Compound  Symmetry  System  Functional  Remark  Energy of the cheapest swap of two unlike atoms [eV]
Hf4Co7Sn4  P-43m  elements: metals  r²SCAN  -  2.58
LaRh2Al3  #63  elements: metals  r²SCAN  -  1.78
alpha-ThSi2-type lanthanum digermanide  #141  elements: metals  r²SCAN  another defect is cheaper  4.88
LaRu2Ge2  #139  elements: metals  PBEsol  -  3.16
Ni2Cd3Si  #227  elements: metals  r²SCAN  -  1.48
RaCd2As2  #164  elements: metals  r2SCAN+rVV10  -  3.49
TiGe  #63  elements: metals  r²SCAN  -  4.39
CaCoB2  #62  elements: metals  r²SCAN  -  1.59
FeCoAs  #216  elements: metals  r²SCAN  -  0.97
Li2Ni2(SO4)3  #15  elements: metals  r2SCAN+U  -  0.37
Na2CoN  #164  elements: metals  r²SCAN  -  2.63
CdInPSe  R3m  -  r2SCAN+rVV10  -  0.41
BaBe2As2  #164  -  r2SCAN+rVV10  -  2.42
Cs3ZnVSe5  #12  elements: metals  r2SCAN+rVV10  -  0.78
Sn2Te5  #12  -  r2SCAN+rVV10  -  0.75
ScWN3  #161  -  HSE06  -  1.50